Simulation summary

crystal; symmetry; system; functional; remark; result
aqueous cleavage of the Si-O bond of Si(OH)2-O in the ring Si(OH)2O(Si(OH)2O)3 (a cluster model of SiO2) by water (helped by H3PO4); -; 3 additional explicit water molecules, 1 M etchant, associative mechanism; B3LYP-D4/C-PCM; this method missed its lab check; free energy difference at 25 °C between the two points that fix the ωB97M-V barrier (upper minus lower) 95.4 kJ mol⁻¹
reaction Pt(cyclo[CH2CH2CHCHCH2CHCHCH])* → Pt* + cyclo[CH2CH2CHCHCH2CHCHCH]* on Si-terminated PtSi(011) (axes b < a < c); -; -; RPBE//rev-vdW-DF2; "a much lower path may exist; no saddle, and the path may rise further"; barrier along the proposed path, relative to the adsorbed reactant 1.11 eV
gaseous borazine; -; -; ωB97M-V//ωB97X-D3(BJ); -; "vertical ionization energy 10.35 eV; AIE 9.95 eV"
gaseous WO2(OEt)2; -; name: diethoxodioxotungsten; PBE0-D3(BJ)//ωB97X-D3(BJ); not checked against measurements; "vertical ionization energy 10.19 eV; AIE 9.70 eV; AEA 0.81 eV; anion VDE 2.10 eV"
NH2⁺ + RhCl2 + 2e⁻ fragmentation channel of gas-phase RhCl2(NH2) under electron impact; -; -; ωB97M-V//ωB97X-D3(BJ); "not checked against measurements; unsure, as CCSD(T) disagrees; a ground state's spin is unsure"; reaction threshold energy from thermochemistry at 0 K 13.06 eV
Zn at the Σ5 (210)[001] symmetric tilt grain boundary in fcc Ir; -; substituting for Ir, 6.05 solute atoms per nm²; r2SCAN + Landauer transport; "this method missed its lab check on pure metals' clean boundaries; may not be converged"; "solute-induced increase in specific grain boundary resistance 0.553 fΩ m²; specific resistance (resistance × area) 1.01 fΩ m²; average electron reflection coefficient 67.4 %; area-normalized Landauer conductance 0.6685 ×10¹⁵ S/m²"
the gas-phase dissociation Si(NH2)4⁺ → Si(NH2)3 + NH2⁺; -; -; ωB97M-V//ωB97X-D3(BJ); not checked against measurements; dissociation energy at 0 K 7.55 eV
zinc-blende SiGe; F-43m; interstitial H next to interstitial H, an ordered alloy, charge 0; DFT-r2SCAN; "such values missed their lab check; one k-point can split like atoms by about 0.3 eV"; "mean initial-state Ge 2p binding energy shift of 6 atoms at 2.8 Å from the defect centre, relative to the pristine crystal 0.01 eV; mean initial-state Ge 2p binding energy shift of 2 atoms at 4.8 Å from the defect centre, relative to the pristine crystal -0.06 eV"
L12-ordered CuAu3; -; r2SCAN-relaxed structure; DFT-r2SCAN; -; "Sharvin conductance per unit area through the (001) plane 0.711 ×10¹⁵ S/m²; Sharvin conductance per unit area through the (110) plane 0.750 ×10¹⁵ S/m²; Sharvin conductance per unit area through the (111) plane 0.732 ×10¹⁵ S/m²"
freestanding HfO2 membrane with (101) faces and 8 cation layers, derived from the polar oIII polymorph (Pca2_1); -; c-axis polarization, per 36 Å² cell: 1 extra F⁻ on the positive side, 1 extra H⁺ on the negative side; r2SCAN+rVV10; not checked against measurements; "mean nearest-neighbor cation–anion distance in cation layer 1 from the polarization's positive face 2.061 angstrom; mean nearest-neighbor cation–anion distance in cation layer 2 from the polarization's positive face 2.153 angstrom; mean nearest-neighbor cation–anion distance in cation layer 3 from the polarization's positive face 2.141 angstrom; mean nearest-neighbor cation–anion distance in cation layer 4 from the polarization's positive face 2.133 angstrom; mean nearest-neighbor cation–anion distance in cation layer 5 from the polarization's positive face 2.132 angstrom; mean nearest-neighbor cation–anion distance in cation layer 6 from the polarization's positive face 2.130 angstrom"
Fe_3/TiN(111)-Ti (clean surface, Ti-terminated); -; minimum-energy configuration found, non-reacted with the surface; RPBE; "the same calculation in r2SCAN+rVV10 missed its lab check; the program warned about an electronic state; the slab's magnetism may be an artefact"; "energy gain per atom on clustering of isolated adatoms (positive if clustering is favorable) 0.24 eV; E_(N−1) + E1 − EN (adsorbed clusters and isolated adatom) 0.47 eV; E/atom above the bulk metal 0.40 eV; average binding energy per atom of the supported cluster, free-atom reference (positive = bound) 3.87 eV"
the aqueous equilibrium [NbO(OH)3(H2O)2] + Cl⁻ + H⁺ ⇌ [NbOCl(OH)2(H2O)2] + H2O; -; -; PBE0-D3(BJ)/SMD//B3LYP-D4 with 12 explicit outer waters; not checked against measurements, and ωB97M-V/SMD's mean absolute error on binding constants is 1.8 log units; log Keq at 25 °C -0.8